formula, space group, case, functional, remark, electron affinity (EA) [eV], experimental value
Ge2Si3, C2/c, "(110) surface, 14.0 Å film, hydrogen-capped", HSE06, -, 3.39, -
CdPb2S2Se(010) slab, "P1, No. 1", t_film = 8.4 Å, HSE06, -, 3.54, -
tetragonal hafnia(101) slab, -, t_film = 8.8 Å, r2SCAN+D3(BJ)-ATM, -, 2.25, HfO2 (phase not stated): electron affinity = 2.5 eV
BiSeBr (bismuth selenobromide), "P6_3mc, No. 186", "freestanding sheet, 2-layer stack", PBEsol+D3, doubtful, 5.27, -
As2SSe2, "R-3m, No. 166", "freestanding sheet, 3-layer stack", rev-vdW-DF2, -, 4.86, -
AlSb (aluminum antimonide), "P4_2/mnm, No. 136", "(001) facet, t_film = 10.9 Å", HSE06, -, 3.97, "AlSb (zincblende, F-43m): electron affinity = 3.65 eV"
InNaSi2O6 pyroxene(001) slab, -, t_film = 5.1 Å, vdW-DF2, -, 5.09, -
InSc3N4(001) slab, "Pmmn, No. 59", t_film = 12.7 Å, r2SCAN+D3(BJ)-ATM+SOC, -, 4.29, -
ZnMgS2(010) slab, "Pnma, No. 62", t_film = 5.5 Å, HSE06, -, 3.21, -
RhAgRb2Cl6(110) slab, "Fm-3m, No. 225", t_film = 10.5 Å, vdW-DF, -, 5.55, -
Al3InP2Sb2(11-20) slab, "R3m, No. 160", t_film = 8.4 Å, HSE06, -, 3.93, -
LaAcS4(010) slab, "Cm, No. 8", t_film = 7.7 Å, v2-sregTM, -, 2.77, -
NaBC(11-20) slab, "P6_3/mmc, No. 194", t_film = 7.0 Å, optB88-vdW, -, 1.70, -
La5PAs4, Immm, "(010) surface, 12.2 Å film", r2SCAN+D3(BJ)-ATM, -, 3.71, -
ScAgTe2, P-3m1, "(11-20) surface, 10.4 Å film", r2SCAN+D3(BJ)-ATM, -, 4.36, -
CrLiGe2O6(010) slab, "C2/c, No. 15", t_film = 8.5 Å, r2SCAN, -, 4.02, -